## orthorhombic CoLa2O4 in Cmce, started as Cmce
DFT-PBEsol results
maximum local spin moment: 1.458 μ_B
energy per atom referenced to the I4/mmm structure: -2.07 meV/atom
measured: ordered moment 2.9 μB (for Co)

## GePbCSn in Pmm2
DFT-PBEsol results
remark: doubtful: it includes the strain energy of another functional's geometry
ΔE_f: 0.82 eV atom⁻¹